{"compound": "KAuTe2", "space_group": "P4/mbm", "method": "SCAN+rVV10", "electron effective mass [m_e]": 0.57}
{"compound": "Hf3PtS8", "space_group": "P2/m", "method": "HSE12", "electron effective mass [m_e]": 0.66}
{"compound": "UO2F2", "space_group": "R-3m", "method": "HSE06+D3(BJ)", "remark": "doubtful", "electron effective mass [m_e]": 7.52}
{"compound": "CsCdBiBr6", "space_group": "P312", "method": "r²SCAN", "remark": "doubtful", "electron effective mass [m_e]": 1.31}
{"compound": "H6InGaN2F6", "space_group": "Cm", "method": "PBEsol+D3(BJ)", "electron effective mass [m_e]": 0.56}
{"compound": "GeO", "space_group": "Imm2", "method": "rVV10", "electron effective mass [m_e]": 0.77}
{"compound": "NaInSe2", "space_group": "R-3m", "method": "HSE", "electron effective mass [m_e]": 0.34}
{"compound": "Sr5Se4Te", "space_group": "I4/m", "method": "r2SCAN+D3(BJ)", "remark": "doubtful", "electron effective mass [m_e]": 0.38}
{"compound": "ordered Sn0.25Si0.75Se2", "space_group": "C2", "method": "r²SCAN", "remark": "doubtful", "electron effective mass [m_e]": 0.43}
{"compound": "RbAuS2", "space_group": "P4/mbm", "method": "HSE12s", "electron effective mass [m_e]": 0.63}
{"compound": "AgHS", "space_group": "Aem2", "system": "two-dimensional (2D) nanosheet, 1L nanosheet", "method": "rev-vdW-DF2", "electron effective mass [m_e]": 0.42}
{"compound": "RbLi2F3", "space_group": "I4/mmm", "method": "GGA-PBEsol", "electron effective mass [m_e]": 0.56}
{"compound": "Mg2Al2S3Te2", "space_group": "P-3m1", "method": "rev-vdW-DF2", "electron effective mass [m_e]": 0.34}
{"compound": "Na3AgAl2B2S8", "space_group": "C2", "method": "GGA-PBEsol", "electron effective mass [m_e]": 0.29}
{"compound": "RbMgSb", "space_group": "P4/nmm", "method": "HSEsol+SOC", "electron effective mass [m_e]": 0.28}
{"compound": "ordered Hg0.75Zn0.25S", "space_group": "Cm", "method": "r²SCAN", "remark": "doubtful: the gap is so narrow that the bands may be inverted", "electron effective mass [m_e]": 0.04}
{"compound": "AlPSe3", "space_group": "R3", "system": "sheet, 1 layer", "method": "HSE06+D3(BJ)", "remark": "doubtful", "electron effective mass [m_e]": 0.35}
{"compound": "AlOCl", "space_group": "Pca21", "method": "HSE06+D3", "electron effective mass [m_e]": 0.49}
{"compound": "Mg2Ge2PAs3", "space_group": "C2", "method": "GLLB-SC", "electron effective mass [m_e]": 0.14}
{"compound": "chalcopyrite BeGeAs2", "method": "GGA-PBEsol", "electron effective mass [m_e]": 0.30}
{"compound": "RbGaF3", "space_group": "P-1", "method": "DFT-LDA", "electron effective mass [m_e]": 0.99}
{"compound": "CuBSSe", "space_group": "Cc", "method": "BEEF-vdW", "electron effective mass [m_e]": 0.44}
{"compound": "KLiTa2O6", "space_group": "R3", "method": "GGA-PBEsol", "electron effective mass [m_e]": 0.84}
{"compound": "MgCd3Zn2Te6", "space_group": "Cm", "method": "r²SCAN", "electron effective mass [m_e]": 0.12}